Computed values

When CaPd<sub>5</sub>Bi<sub>2</sub> (I4/mmm) is calculated with r²SCAN, the ⟨q<sub>Bader</sub>⟩(Ca) is 1.37 e, the ⟨q<sub>Bader</sub>⟩(Pd) is -0.43 e and the ⟨q<sub>Bader</sub>⟩(Bi) is 0.40 e.
We ran r²SCAN on V<sub>2</sub>MoRh<sub>9</sub> (R3m) and found that its ⟨q<sub>Bader</sub>⟩(V) is 1.29 e, its ⟨q<sub>Bader</sub>⟩(Mo) is 1.02 e and its ⟨q<sub>Bader</sub>⟩(Rh) is -0.40 e.
We ran r²SCAN on Sc<sub>2</sub>In<sub>3</sub> (Fdd2) and found that its ⟨q<sub>Bader</sub>⟩(Sc) is 1.39 e and its ⟨q<sub>Bader</sub>⟩(In) is -0.93 e.
When Y<sub>2</sub>Ag<sub>5</sub>F<sub>12</sub> (C2/m) is calculated with r²SCAN, the ⟨q<sub>Bader</sub>⟩(Ag) is 0.86 e, the ⟨q<sub>Bader</sub>⟩(Y) is 2.39 e and the ⟨q<sub>Bader</sub>⟩(F) is -0.76 e.
We ran r²SCAN+rVV10 on C<sub>3</sub>H<sub>4</sub>N<sub>4</sub>O<sub>2</sub> (P2<sub>1</sub>/c) and found that its ⟨q<sub>Bader</sub>⟩(C) is 0.94 e, its ⟨q<sub>Bader</sub>⟩(H) is 0.37 e, its ⟨q<sub>Bader</sub>⟩(O) is -1.24 e and its ⟨q<sub>Bader</sub>⟩(N) is -0.46 e.
When RbVOF<sub>3</sub> (Pbam) is calculated with r²SCAN+U, the ⟨q<sub>Bader</sub>⟩(Rb) is 0.92 e, the ⟨q<sub>Bader</sub>⟩(V) is 2.24 e, the ⟨q<sub>Bader</sub>⟩(O) is -0.88 e and the ⟨q<sub>Bader</sub>⟩(F) is -0.76 e.
We ran r²SCAN+U on NiCoSnF<sub>6</sub> (P312) and found that its ⟨q<sub>Bader</sub>⟩(Ni) is 1.49 e, its ⟨q<sub>Bader</sub>⟩(Co) is 1.54 e, its ⟨q<sub>Bader</sub>⟩(Sn) is 1.72 e and its ⟨q<sub>Bader</sub>⟩(F) is -0.79 e.
When B2 HoZn is calculated with r²SCAN, the ⟨q<sub>Bader</sub>⟩(Ho) is 1.35 e and the ⟨q<sub>Bader</sub>⟩(Zn) is -1.35 e.
We ran r²SCAN on BaPbF<sub>4</sub> (P4/mmm) and found that its ⟨q<sub>Bader</sub>⟩(Ba) is 1.72 e, its ⟨q<sub>Bader</sub>⟩(Pb) is 1.62 e and its ⟨q<sub>Bader</sub>⟩(F) is -0.83 e.
We ran r²SCAN on TiTaNi<sub>14</sub> (P4/mmm) and found that its ⟨q<sub>Bader</sub>⟩(Ti) is 1.47 e, its ⟨q<sub>Bader</sub>⟩(Ta) is 1.33 e and its ⟨q<sub>Bader</sub>⟩(Ni) is -0.20 e.
When Bi<sub>6</sub>VO<sub>12</sub> (R-3) is calculated with r²SCAN, the ⟨q<sub>Bader</sub>⟩(Bi) is 1.99 e, the ⟨q<sub>Bader</sub>⟩(V) is 2.36 e and the ⟨q<sub>Bader</sub>⟩(O) is -1.19 e.
When PrCo8P5 (Pmmn) is calculated with r²SCAN, the ⟨q<sub>Bader</sub>⟩(Pr) is 1.59 e, the ⟨q<sub>Bader</sub>⟩(Co) is 0.17 e and the ⟨q<sub>Bader</sub>⟩(P) is -0.59 e.
We ran r²SCAN on Y<sub>3</sub>CoGa<sub>3</sub>Sn<sub>2</sub> (P-62m) and found that its ⟨q<sub>Bader</sub>⟩(Y) is 1.58 e, its ⟨q<sub>Bader</sub>⟩(Co) is -0.82 e, its ⟨q<sub>Bader</sub>⟩(Ga) is -0.35 e and its ⟨q<sub>Bader</sub>⟩(Sn) is -1.42 e.
When La3RhSn (Pnma) is calculated with r²SCAN, the ⟨q<sub>Bader</sub>⟩(La) is 1.22 e, the ⟨q<sub>Bader</sub>⟩(Rh) is -1.84 e and the ⟨q<sub>Bader</sub>⟩(Sn) is -1.83 e.
We ran r²SCAN+rVV10 on KInGa<sub>2</sub>I<sub>4</sub> (P2/m) and found that its ⟨q<sub>Bader</sub>⟩(K) is 0.81 e, its ⟨q<sub>Bader</sub>⟩(In) is 0.62 e, its ⟨q<sub>Bader</sub>⟩(Ga) is 0.56 e and its ⟨q<sub>Bader</sub>⟩(I) is -0.64 e.
When scheelite-type RbOsO4 is calculated with r²SCAN, the ⟨q<sub>Bader</sub>⟩(Rb) is 0.91 e, the ⟨q<sub>Bader</sub>⟩(Os) is 2.61 e and the ⟨q<sub>Bader</sub>⟩(O) is -0.88 e.